r2SCAN gives CsCo2S2 [I4/mmm, #139] a volume-specific absorption cross-section σ_abs/V of a small sphere in H₂O (400–700 nm) of 15 μm²/μm³ and a volume-specific absorption cross-section σ_abs/V of a small sphere in H₂O (700–1350 nm) of 5.6 μm²/μm³.

r2SCAN predicts that Ba3Ag9Al2 [Immm, #71] has a volume-specific absorption cross-section σ_abs/V of a small sphere in H₂O (400–700 nm) of 32 μm²/μm³ and a volume-specific absorption cross-section σ_abs/V of a small sphere in H₂O (700–1350 nm) of 5.6 μm²/μm³.

r2SCAN predicts that Gd2ThMg [P4/mmm] has a volume-specific absorption cross-section σ_abs/V of a small sphere in H₂O (400–700 nm) of 15 μm²/μm³ and a volume-specific absorption cross-section σ_abs/V of a small sphere in H₂O (700–1350 nm) of 4.2 μm²/μm³.

r2SCAN gives CaHfRu6B4 [Pmmm, #47] a volume-specific absorption cross-section σ_abs/V of a small sphere in H₂O (400–700 nm) of 15 μm²/μm³ and a volume-specific absorption cross-section σ_abs/V of a small sphere in H₂O (700–1350 nm) of 5.7 μm²/μm³.

r2SCAN predicts that Mg2AgGa3 [Pmm2, #25] has a volume-specific absorption cross-section σ_abs/V of a small sphere in H₂O (400–700 nm) of 8.4 μm²/μm³ and a volume-specific absorption cross-section σ_abs/V of a small sphere in H₂O (700–1350 nm) of 2.0 μm²/μm³.

r2SCAN gives Pd5ZnSb [P4/mmm, #123] a volume-specific absorption cross-section σ_abs/V of a small sphere in H₂O (400–700 nm) of 17 μm²/μm³ and a volume-specific absorption cross-section σ_abs/V of a small sphere in H₂O (700–1350 nm) of 4.0 μm²/μm³.

r2SCAN gives ScTiNi2H6 [Amm2] a volume-specific absorption cross-section σ_abs/V of a small sphere in H₂O (400–700 nm) of 18 μm²/μm³ and a volume-specific absorption cross-section σ_abs/V of a small sphere in H₂O (700–1350 nm) of 8.9 μm²/μm³.

r2SCAN predicts that Mg2RuZn [Imm2, #44] has a volume-specific absorption cross-section σ_abs/V of a small sphere in H₂O (400–700 nm) of 14 μm²/μm³ and a volume-specific absorption cross-section σ_abs/V of a small sphere in H₂O (700–1350 nm) of 6.8 μm²/μm³.

r2SCAN predicts that La8Mg2Ag [C2/m] has a volume-specific absorption cross-section σ_abs/V of a small sphere in H₂O (400–700 nm) of 18 μm²/μm³ and a volume-specific absorption cross-section σ_abs/V of a small sphere in H₂O (700–1350 nm) of 4.0 μm²/μm³.

r2SCAN gives ZrGe3 [Cmcm, #63] a volume-specific absorption cross-section σ_abs/V of a small sphere in H₂O (400–700 nm) of 9.9 μm²/μm³ and a volume-specific absorption cross-section σ_abs/V of a small sphere in H₂O (700–1350 nm) of 3.6 μm²/μm³.

r2SCAN gives Hf3Ni4Si2 [P-62m, #189] a volume-specific absorption cross-section σ_abs/V of a small sphere in H₂O (400–700 nm) of 14 μm²/μm³ and a volume-specific absorption cross-section σ_abs/V of a small sphere in H₂O (700–1350 nm) of 4.8 μm²/μm³.

r²SCAN+rVV10 gives Ba2La4Sb3O2 [I4/mmm, #139] a volume-specific absorption cross-section σ_abs/V of a small sphere in H₂O (400–700 nm) of 11 μm²/μm³ and a volume-specific absorption cross-section σ_abs/V of a small sphere in H₂O (700–1350 nm) of 11 μm²/μm³.

r2SCAN gives Ca2Rh2In3 [C2/m] a volume-specific absorption cross-section σ_abs/V of a small sphere in H₂O (400–700 nm) of 20 μm²/μm³ and a volume-specific absorption cross-section σ_abs/V of a small sphere in H₂O (700–1350 nm) of 6.4 μm²/μm³.

r2SCAN predicts that SrCa2Al4 [Immm] has a volume-specific absorption cross-section σ_abs/V of a small sphere in H₂O (400–700 nm) of 26 μm²/μm³ and a volume-specific absorption cross-section σ_abs/V of a small sphere in H₂O (700–1350 nm) of 5.1 μm²/μm³.

r2SCAN predicts that LaAgAs [P63/mmc, #194] has a volume-specific absorption cross-section σ_abs/V of a small sphere in H₂O (400–700 nm) of 13 μm²/μm³ and a volume-specific absorption cross-section σ_abs/V of a small sphere in H₂O (700–1350 nm) of 5.5 μm²/μm³.

r2SCAN predicts that Sc2AuAl [P4/mmm, #123] has a volume-specific absorption cross-section σ_abs/V of a small sphere in H₂O (400–700 nm) of 20 μm²/μm³ and a volume-specific absorption cross-section σ_abs/V of a small sphere in H₂O (700–1350 nm) of 5.7 μm²/μm³.

r2SCAN predicts that Pt2AgSi4 [R-3m] has a volume-specific absorption cross-section σ_abs/V of a small sphere in H₂O (400–700 nm) of 21 μm²/μm³ and a volume-specific absorption cross-section σ_abs/V of a small sphere in H₂O (700–1350 nm) of 5.5 μm²/μm³.

r2SCAN gives Hf5Sn2C3 [R-3m, #166] a volume-specific absorption cross-section σ_abs/V of a small sphere in H₂O (400–700 nm) of 15 μm²/μm³ and a volume-specific absorption cross-section σ_abs/V of a small sphere in H₂O (700–1350 nm) of 6.6 μm²/μm³.

r²SCAN+rVV10 gives La4ZnTe3 [Cmmm, #65] a volume-specific absorption cross-section σ_abs/V of a small sphere in H₂O (400–700 nm) of 19 μm²/μm³ and a volume-specific absorption cross-section σ_abs/V of a small sphere in H₂O (700–1350 nm) of 12 μm²/μm³.

r2SCAN gives InSn [P21/m, #11] a volume-specific absorption cross-section σ_abs/V of a small sphere in H₂O (400–700 nm) of 4.9 μm²/μm³ and a volume-specific absorption cross-section σ_abs/V of a small sphere in H₂O (700–1350 nm) of 1.5 μm²/μm³.

r2SCAN predicts that Sc4Co3Pt [Pmmm, #47] has a volume-specific absorption cross-section σ_abs/V of a small sphere in H₂O (400–700 nm) of 13 μm²/μm³ and a volume-specific absorption cross-section σ_abs/V of a small sphere in H₂O (700–1350 nm) of 7.0 μm²/μm³.

r2SCAN predicts that Au8Ga2Sn [C2/m, #12] has a volume-specific absorption cross-section σ_abs/V of a small sphere in H₂O (400–700 nm) of 18 μm²/μm³ and a volume-specific absorption cross-section σ_abs/V of a small sphere in H₂O (700–1350 nm) of 2.7 μm²/μm³.

r2SCAN gives CaLaPt [Amm2] a volume-specific absorption cross-section σ_abs/V of a small sphere in H₂O (400–700 nm) of 28 μm²/μm³ and a volume-specific absorption cross-section σ_abs/V of a small sphere in H₂O (700–1350 nm) of 7.2 μm²/μm³.

r2SCAN gives Sc8Ru2In [Imm2] a volume-specific absorption cross-section σ_abs/V of a small sphere in H₂O (400–700 nm) of 13 μm²/μm³ and a volume-specific absorption cross-section σ_abs/V of a small sphere in H₂O (700–1350 nm) of 4.8 μm²/μm³.

r2SCAN gives Sr2Au4ZnAl3 [P-4m2, #115] a volume-specific absorption cross-section σ_abs/V of a small sphere in H₂O (400–700 nm) of 23 μm²/μm³ and a volume-specific absorption cross-section σ_abs/V of a small sphere in H₂O (700–1350 nm) of 4.1 μm²/μm³.

r2SCAN predicts that Ca2Ag5Au4 [Fmmm, #69] has a volume-specific absorption cross-section σ_abs/V of a small sphere in H₂O (400–700 nm) of 36 μm²/μm³ and a volume-specific absorption cross-section σ_abs/V of a small sphere in H₂O (700–1350 nm) of 4.9 μm²/μm³.

r2SCAN predicts that Ni3PdGa3Al [R3, #146] has a volume-specific absorption cross-section σ_abs/V of a small sphere in H₂O (400–700 nm) of 14 μm²/μm³ and a volume-specific absorption cross-section σ_abs/V of a small sphere in H₂O (700–1350 nm) of 4.8 μm²/μm³.

r2SCAN predicts that La2NbRh4As3 [P-4m2, #115] has a volume-specific absorption cross-section σ_abs/V of a small sphere in H₂O (400–700 nm) of 11 μm²/μm³ and a volume-specific absorption cross-section σ_abs/V of a small sphere in H₂O (700–1350 nm) of 4.4 μm²/μm³.

r2SCAN predicts that Y4Zn2InAl [R-3m, #166] has a volume-specific absorption cross-section σ_abs/V of a small sphere in H₂O (400–700 nm) of 14 μm²/μm³ and a volume-specific absorption cross-section σ_abs/V of a small sphere in H₂O (700–1350 nm) of 3.8 μm²/μm³.

r2SCAN gives Zr3NiIr2In2Al [Amm2, #38] a volume-specific absorption cross-section σ_abs/V of a small sphere in H₂O (400–700 nm) of 12 μm²/μm³ and a volume-specific absorption cross-section σ_abs/V of a small sphere in H₂O (700–1350 nm) of 3.9 μm²/μm³.

r2SCAN predicts that Hf6InSn [P4/mmm, #123] has a volume-specific absorption cross-section σ_abs/V of a small sphere in H₂O (400–700 nm) of 16 μm²/μm³ and a volume-specific absorption cross-section σ_abs/V of a small sphere in H₂O (700–1350 nm) of 3.9 μm²/μm³.

r2SCAN predicts that Ta3NbMn4 [Pmmm, #47] has a volume-specific absorption cross-section σ_abs/V of a small sphere in H₂O (400–700 nm) of 6.7 μm²/μm³ and a volume-specific absorption cross-section σ_abs/V of a small sphere in H₂O (700–1350 nm) of 1.9 μm²/μm³.